Simulation summary

Formula & Symmetry & Method & Result & expt. \\
\hline
barium mercury silicide (Ba₂HgSi) & Fm3̄m, #225 & DFT (r2SCAN) & density 6.14 g/cm³; energy above competing phases 70 meV/atom; cohesive energy 2.79 eV/atom & - \\
thallium aluminum selenide (TlAlSe₂) & I4/mcm, #140 & r2SCAN+rVV10 & density 6.25 g/cm³; energy above competing phases -71 meV/atom; cohesive energy 3.75 eV/atom & - \\
Zr2BeN & Cmcm & r2SCAN+rVV10 & density 6.13 g/cm³; energy above competing phases 83 meV/atom; cohesive energy 6.22 eV/atom; states at Fermi level 0.37 per eV per atom & - \\
yttrium iridium iodide (Y₂IrI₂) & P6₃/mmc, #194 & r2SCAN+rVV10 & density 6.67 g/cm³; energy above competing phases 160 meV/atom; cohesive energy 4.96 eV/atom; states at Fermi level 0.55 per eV per atom & - \\
antiperovskite La₃InO & Pm3̄m, #221 & DFT (r2SCAN) & density 6.91 g/cm³; energy above competing phases -67 meV/atom; cohesive energy 5.00 eV/atom; states at Fermi level 0.53 per eV per atom & - \\
intermetallic ScZr & C2/m, #12 & DFT (r2SCAN) & density 4.74 g/cm³; energy above competing phases 9 meV/atom; cohesive energy 4.86 eV/atom; states at Fermi level 1.20 per eV per atom & - \\
Hg₃Sb₂F₁₂ & P1̄, #2 & r2SCAN+D4 & density 5.62 g/cm³ & - \\
calcium yttrium tin carbide (CaY₂SnC) & P4/mmm, #123 & DFT (r2SCAN) & density 4.87 g/cm³; energy above competing phases 11 meV/atom; states at Fermi level 0.09 per eV per atom & - \\
Ca₈Si₁₉O₄₀F₁₂ & P1, #1 & DFT (r2SCAN) & density 2.67 g/cm³; cohesive energy 6.19 eV/atom & - \\
Sb2Po2Te & P-3m1 & r2SCAN+rVV10 & density 7.60 g/cm³; cohesive energy 2.67 eV/atom; states at Fermi level 0.004 per eV per atom & - \\
indium gallium nitride (InGaN₂) & Pna2₁, #33 & DFT (r2SCAN) & density 6.63 g/cm³; energy above competing phases 16 meV/atom; cohesive energy 4.06 eV/atom & - \\
As₂O & Pmmn, #59 & DFT (r2SCAN) & density 4.07 g/cm³; cohesive energy 3.28 eV/atom; states at Fermi level 0.028 per eV per atom & - \\
magnesium rhodium silicide (MgRh₂Si₂) & I4/mmm, #139 & DFT (r2SCAN) & density 6.12 g/cm³; energy above competing phases 36 meV/atom; cohesive energy 5.13 eV/atom; states at Fermi level 0.36 per eV per atom & - \\
intermetallic Li₂MgGa₂ & I4₁/amd, #141 & DFT-PBE & density 3.12 g/cm³; energy above competing phases 141 meV/atom; cohesive energy 2.13 eV/atom; states at Fermi level 0.28 per eV per atom & - \\
LiBF₄ & Cmcm, #63 & DFT (r2SCAN) & density 2.59 g/cm³; energy above competing phases -80 meV/atom; cohesive energy 5.06 eV/atom & LiBF4 (P3121): density 1.967 g/cm³ \\
CsHS & I4/m, #87 & r2SCAN+rVV10 & density 3.65 g/cm³; energy above competing phases -198 meV/atom; cohesive energy 3.04 eV/atom & - \\
NaGeP & P6₃mc, #186 & r2SCAN+rVV10 & density 3.29 g/cm³; energy above competing phases -13 meV/atom; cohesive energy 3.27 eV/atom & - \\
thallium gallium tin telluride (TlGaSn₂Te₆) & P1, #1 & r2SCAN+rVV10 & density 5.87 g/cm³; energy above competing phases 47 meV/atom; cohesive energy 2.98 eV/atom & - \\
lithium barium calcium arsenide (Li₄Ba₃CaAs₄) & P6₃/mmc, #194 & DFT (r2SCAN) & density 4.18 g/cm³; energy above competing phases 34 meV/atom; cohesive energy 3.33 eV/atom & - \\
Li2GeWO6 & R3 & DFT (r2SCAN) & density 6.45 g/cm³; energy above competing phases 53 meV/atom; cohesive energy 5.39 eV/atom & - \\
RbGeI₃ & Pna2₁, #33 & r2SCAN+rVV10 & density 4.40 g/cm³; energy above competing phases 9 meV/atom; cohesive energy 2.73 eV/atom & - \\
lithium vanadium sulfide (Li₃VS₄) & P4̄3m, #215 & r2SCAN+rVV10 & density 1.64 g/cm³; energy above competing phases 33 meV/atom; cohesive energy 3.99 eV/atom & - \\
intermetallic Ba₃Ir₄Pb₄ & I4̄3m, #217 & DFT-PBEsol & density 11.56 g/cm³; states at Fermi level 0.80 per eV per atom & - \\
Ti₈In₄BN₃ & P3̄m1, #164 & r2SCAN+rVV10 & density 6.33 g/cm³; energy above competing phases 40 meV/atom; cohesive energy 5.47 eV/atom; states at Fermi level 0.57 per eV per atom & - \\